Task: estimate the r2SCAN on r2SCAN+rVV10 geometries result for one HF molecule in CH2-bridged OSG (SiCOH) with CH2 at 25% of the bridging sites (modeled as Si32C16O48H32) (at one cell's bottleneck, in a ring of 9 Si, 3 C and 6 O atoms, centred 1.52 Å from the nearest atom of the undisturbed glass, closest contact F to H 2.17 Å) (remark: not checked against measurements; the glass is a bond-switching model).
Answer: barrier to permeation (highest point of the easiest path through the glass, relative to the free gas) -0.02 eV and barrier to diffusion (highest point of the easiest path through the glass, relative to the lowest site) 0.45 eV

Task: estimate the r2SCAN+rVV10 result for In(acac)3 adsorbed on bare β-Ga2O3(010) (coverage 0.49 per nm², intact) (remark: not checked against measurements; partly dissociated, with a bond stretched by over 18%; the surface is metastable, as it has a lower form).
Answer: adsorption energy (negative if bound) -5.68 eV